DFT results

## Ir(111)-(2×2)-O (θ = 1/4, fcc sites), N atom (in C4H11NSi; bonded to 2 C and Si, and to Ir of the surface) of reacted SiH3(NEt2) (split into C4H11NSi (on Ir and O), OH (with O from the slab, with no bond to the surface) and H (on Ir)), adsorbed at an areal density of 0.98/nm²
r2SCAN+rVV10 results
remark: other products may be lower
bond length N-C: 1.50 Å
bond length N-Si: 1.86 Å
bond length N-Ir (to the surface): 2.24 Å
height above the adsorbate-free surface's top heavy atom: 1.1 Å

## clean Mo(110) surface, N atom (bonded to 2 C and Si, and to Mo of the surface) of intact adsorbed SiH2(NMe2)2, adsorbed at an areal density of 0.89/nm²
r2SCAN+rVV10 results
bond length N-C: 1.47 Å
bond length N-Si: 1.84 Å
bond length N-Mo (to the surface): 2.33 Å
height above the adsorbate-free surface's top heavy atom: 2.4 Å

## amorphous InGaZnO₄ bearing 6.9 OH groups per square nanometer, N atom (in C12H33HfN4; bonded to 2 C and Hf, and to Ga of the surface) of reacted Hf(NEtMe)4 (turned into C12H33HfN4 (with H from the slab, on Ga and O)), adsorbed at an areal density of 0.43/nm²
r2SCAN+rVV10 results
remark: one small patch, and a learned potential made the glass; the surface is metastable, as it has a lower form; other products may be lower
bond length N-C: 1.49 Å
bond length N-Hf: 2.42 Å
bond length N-Ga (to the surface): 1.97 Å
height above the adsorbate-free surface's top heavy atom: 0.9 Å

## clean monoclinic HfO₂(-111) slab, N atom (in C2H6N; bonded to 2 C, and to Hf of the surface) of the adsorbed product of the step SiH(NMe2)3 → SiH(NMe2)2* + NMe2*, adsorbed at an areal density of 0.76/nm²
r2SCAN+rVV10 results
remark: the product may have lower forms
bond length N-C: 1.45 Å
bond length N-Hf (to the surface): 2.07 Å
height above the adsorbate-free surface's top heavy atom: 1.3 Å